Computed values

AgCuGeHgSe<sub>4</sub> (I-4)
functional: r2SCAN+rVV10
Bader partial charge averaged over Ag sites: 0.31 e
Bader partial charge averaged over Cu sites: 0.43 e
Bader partial charge averaged over Hg sites: 0.44 e
Bader partial charge averaged over Ge sites: 0.99 e
Bader partial charge averaged over Se sites: -0.54 e

GaPd<sub>8</sub>Si<sub>2</sub> (C2/m)
functional: r²SCAN
Bader partial charge averaged over Pd sites: -0.33 e
Bader partial charge averaged over Ga sites: 0.61 e
Bader partial charge averaged over Si sites: 1.00 e